r2SCAN run on BaPdRhGe2 [I-4m2] finished: DOS near E_F (about ±0.2 eV) = 0.605 states/eV per atom, directionally averaged bare plasma frequency = 3.525 eV, in-plane Drude plasma frequency = 3.934 eV, Drude plasma energy ħω_p along the c axis = 2.513 eV, orientationally averaged ρλ figure of merit = 17.03 10⁻¹⁶ Ω m², bulk resistivity × MFP, basal plane = 13.79 10⁻¹⁶ Ω m²
PBEsol run on L12 trinickel silicide finished: DOS near E_F (about ±0.2 eV) = 0.553 states/eV per atom, Fermi-surface average of v_F = 1.504 10⁵ m/s, directionally averaged bare plasma frequency = 1.845 eV, orientationally averaged ρλ figure of merit = 24.23 10⁻¹⁶ Ω m²
PBEsol run on La3As2Sb [P-3m1] finished: DOS near E_F (about ±0.2 eV) = 0.170 states/eV per atom, G_Hill = 37.24 GPa, VRH Young's modulus = 94.03 GPa, stiffness matrix element C11 = 111.6 GPa, stiffness matrix element C12 = 35.15 GPa, stiffness matrix element C13 = 50.26 GPa
r2SCAN run on La2CuGaAl6 [P4mm] (remark: doubtful) finished: DOS near E_F (about ±0.2 eV) = 0.359 states/eV per atom
PBEsol run on SrRhGe3 [I4mm], at 7.5 gigapascals finished: DOS near E_F (about ±0.2 eV) = 0.324 states/eV per atom
LDA run on Ti2TaGe3 [P2/m] finished: DOS near E_F (about ±0.2 eV) = 0.736 states/eV per atom
r2SCAN-L run on TiAgCu4 [F-43m] finished: DOS near E_F (about ±0.2 eV) = 0.687 states/eV per atom
HSE06 run on CuAsSe [P-3m1] finished: DOS near E_F (about ±0.2 eV) = 0.226 states/eV per atom
r2SCAN+SOC run on MgVCl6 [R-3] finished: DOS near E_F (about ±0.2 eV) = 0.535 states/eV per atom, max. atomic spin moment m_s = 1.169 μB, max. abs. orbital moment on a single atom = 0.082 μB
r2SCAN run on LiLaCoAl2 [P4/mmm] finished: DOS near E_F (about ±0.2 eV) = 0.511 states/eV per atom
GAM run on Hg7Sn [Fm-3m] finished: DOS near E_F (about ±0.2 eV) = 0.430 states/eV per atom, G_Hill = 3.22 GPa, VRH Young's modulus = 8.68 GPa, stiffness matrix element C11 = 13.50 GPa, stiffness matrix element C12 = 7.35 GPa, stiffness matrix element C44 = 3.33 GPa
LAK run on Nb3V2Cr [Cmmm], +2.4% biaxial strain in the (001) plane finished: DOS near E_F (about ±0.2 eV) = 1.350 states/eV per atom
PBEsol run on La2SbTe [P4/mmm] finished: DOS near E_F (about ±0.2 eV) = 0.442 states/eV per atom, Fermi-surface average of v_F = 6.097 10⁵ m/s, G_Hill = 31.09 GPa, VRH Young's modulus = 79.65 GPa, stiffness matrix element C11 = 100.1 GPa, stiffness matrix element C12 = 66.89 GPa
r2SCAN run on Hf2CuAl [Amm2] finished: DOS near E_F (about ±0.2 eV) = 0.899 states/eV per atom, Fermi-surface average of v_F = 3.164 10⁵ m/s, directionally averaged bare plasma frequency = 4.131 eV, orientationally averaged ρλ figure of merit = 11.65 10⁻¹⁶ Ω m²
HSEsol run on TiVGe [I4/mmm] finished: DOS near E_F (about ±0.2 eV) = 0.400 states/eV per atom
rMS-RPBEl run on Ta2Ge [I4/mcm] finished: DOS near E_F (about ±0.2 eV) = 0.574 states/eV per atom